Calculated properties

At the r²SCAN+rVV10 level, the reaction AlHMe2 → AlC2H6* + H* (AlHMe2 = hydridodimethylaluminium) at a full inhibitor layer of (dimethylamino)trimethylsilane (bound by SiMe3(NMe2) + H* → SiC3H9* + C2H7N; 2.8 per nm²) on a-SiO2 slab with 4.1 surface OH per nm² (A = 1.45 nm² per cell) (remark: not checked against measurements; one patch of a glass that a learned potential made; the slab has a lower form) shows a saddle-point energy relative to the isolated reactants of -0.12 eV, an activation energy from the adsorbed state of 0.68 eV, a transition-state energy difference between the inhibited and uninhibited surfaces (inhibited − uninhibited, each at its best site) of 0.06 eV and an E(adsorbed products) − E(separated reactants) of -2.25 eV.
At the ωB97M-V//r²SCAN+rVV10 level, the reaction [C2H4S2]H* + Hf(NMe2)4 → [C2H4S2]Hf(NMe2)3* + HNMe2 (Hf(NMe2)4 = tetrakis(dimethylamido)hafnium) at a full inhibitor layer of 1,2-ethanedithiol (bound by ethanedithiol + OH* → C2H5S2* + H2O; 3.3 per nm²) on a-HfO2 slab with 6.7 surface OH per nm² (A = 1.19 nm² per cell) (remark: not checked against measurements; one patch of a glass that a learned potential made) shows a saddle-point energy relative to the isolated reactants of -0.47 eV, an activation energy from the adsorbed state of 0.54 eV, an E(adsorbed products) − E(separated reactants) of -1.80 eV and a reaction energy including product desorption, relative to the separated reactants of -0.93 eV.
According to transition-state theory on rev-vdW-DF2//r²SCAN+rVV10, the reaction Ru(tmm)(CO)3 → Ru(tmm)(CO)2* + CO (Ru(tmm)(CO)3 = tricarbonyl(trimethylenemethane)ruthenium) at a full inhibitor layer of 3-hexyne (bound by hexyne + H* → C6H11*; 3.1 per nm²) on TiN(111) with θ(O) = 1 at the next N sites and θ(H) = 1/3 on top of the O (1.62 nm² supercell, gas pressure 10 Pa) (remark: not checked against measurements; from a constrained structure, not a true saddle; the final products' energy is unknown; with estimated vibrations) has a log10 of the net rate per site in s⁻¹ at 150 °C, ignoring competing reactions of -68.4, a log10 of the net rate per site in s⁻¹ at 250 °C, ignoring competing reactions of -55.4 and a log10 of the net rate per site in s⁻¹ at 350 °C, ignoring competing reactions of -46.5.
According to rev-vdW-DF2//r²SCAN+rVV10, dicarbonyl(cyclopentadienyl)(ethyl)ruthenium adsorbed on a full inhibitor layer of butanethiol (bound by BuSH → C4H9S* + ½ H2; 6.1 per nm²), less one molecule per cell, on bare Cu(111) surface (A = 1.48 nm² per cell) (remark: not checked against measurements) has a molecular E_ads, negative for exothermic adsorption of -0.46 eV.
According to rev-vdW-DF2//r²SCAN+rVV10, the reaction Hf(NMe2)4 → C8H23HfN4* + H* (by C-H scission; Hf(NMe2)4 = tetrakis(dimethylamido)hafnium) at a full inhibitor layer of (3-aminopropyl)triethoxysilane (bound by APTES → SiC7H18NO2* + C2H5O*; 1.3 per nm²) on bare W(110) surface (A = 1.48 nm² per cell) (remark: not checked against measurements; its electronic state is in doubt; the reference layer relaxed to a lower form) has an activation energy from the adsorbed state of 1.94 eV.
At the optB88-vdW//r²SCAN+rVV10 level, MoCl5 adsorbed on bare Ru(10-10) surface (A = 0.92 nm² per cell) (remark: not checked against measurements; its electronic state is in doubt; r2SCAN+rVV10's magnetism here may be an artefact) shows a molecular E_ads, negative for exothermic adsorption of -6.79 eV.